## tetragonal Ag4CaP2 [P4_2/mnm, #136], Ag_Ca^0, 28-atom cell, from the pure elements
PET-MAD-S 1.6 (machine-learned potential) results
formation enthalpy: 4.01 eV

## Nb3Ni5Sb5 [C2], neutral Ni-on-Sb antisite (site 2 of 3), 26-atom cell, from the pure elements
hybrid DFT (HSE06) results
remark: doubtful: it includes the strain energy of another functional's geometry
formation enthalpy: 4.24 eV

## tetragonal Mn3V2Ta [P4/mmm, #123]
MACE-MPA-0 (machine-learned potential) results
remark: without LO-TO splitting
highest Γ-point phonon frequency: 273 cm-1

## trigonal Pb2MgS2Se [P3m1, #156], V_S^0 (next to 6 Pb), 24-atom cell
HISS+SOC results
calculated maximum bandgap in the neighbourhood of the Fermi energy: 0.746 eV
calculated ε(lowest unoccupied) − ε(highest occupied): 0.746 eV